Simulation summary

| crystal | space group | functional | result |
|---|---|---|---|
| CaGeF6 | #225 | r²SCAN | electrons per atom (filled shells, Ge 4s) 0.5; band centre from the valence band top (filled shells, Ge 4s) -6.41 eV; electrons per atom (filled shells, Ge 4p) 0.7; band centre from the valence band top (filled shells, Ge 4p) -3.66 eV; electrons per atom (filled shells, F 2p) 5.7; band centre from the valence band top (filled shells, F 2p) -1.43 eV |
| SrCdSe2O6 | #14 | r²SCAN | electron density of states mass 3.7 m_e; effective density of conduction states at 300 K 1.8e+20 per cm³; distance to the next conduction band 0.00 eV; hole mass 5.1 m_e; hole density of states mass 6.3 m_e; effective density of valence states at 300 K 3.9e+20 per cm³ |
| Ta4CoSi | P4/mcc | r²SCAN | states at Fermi level with spin-orbit coupling 0.68 per eV per atom; cohesive energy with spin-orbit coupling 6.97 eV/atom |
| MnMoV4 | #164 | r²SCAN | largest spin moment within a sphere 2.45 μB |